Computed values

As2HfK2O8 [P-3, trigonal] / r2SCAN / incompressibility: 41 GPa
(171)-oriented CdGa3GeY2 surface [Cmmm, orthorhombic] / r2SCAN (remark: perhaps lowered by a distortion) / surface energy per unit area: 0.9 J m⁻²
LiBa24Sb6I29 [P1] / HSEsol / calculated band gap in the presence of spin-orbit coupling: 0.51 eV / mass density: 4.33 g/cm³ / signed distance to the hull of all other phases (positive above): 40 meV per atom
Mn4GeP [Pnma], (111) surface / r2SCAN / surface energy per unit area: 1.4 J m⁻²
Be4BPS4 [R3m] / HSEsol / total magnetic moment per atom: 0.0 μ_B/atom
Ba3Se4SiTe [I4/mcm, tetragonal] / r2SCAN / formation energy: -1.8 eV/atom
Be3AlN3 [R3m], (01-12) surface / r2SCAN / surface energy per unit area: 2.1 J m⁻²
Cs2WO(O2)F4 [Cc] / r2SCAN+rVV10 / volume: 18 Å³/atom
Ni2Mo3O11 [P-1] / r2SCANh / calculated energy gap: 3.3 eV
Li2TiS3 [C2/m] / r2SCAN+rVV10 / mass density: 2.70 g/cm³ / signed distance to the hull of all other phases (positive above): -40 meV per atom / atomization energy per atom: 4.46 eV/atom
AlCuMg2Te4 [I-4, tetragonal] / HSE06+D3 / total magnetic moment per atom: 0.0 μ_B/atom
SnGe9 [I-4] / r2SCAN / volume: 24 Å³/atom
Fe5O24P6V [R3, rhombohedral] / r2SCAN+U / volume: 12 Å³/atom
MnTe [F-43m] / r2SCAN+rVV10 / total magnetic moment per atom: 0.0 μ_B/atom
VNi5 [P2/m], (201) surface / r2SCAN / surface energy per unit area: 2.3 J m⁻²
IO3ThY [P4/nmm, tetragonal] / r2SCAN / mass density: 6.98 g/cm³ / signed distance to the hull of all other phases (positive above): 9 meV per atom / atomization energy per atom: 6.90 eV/atom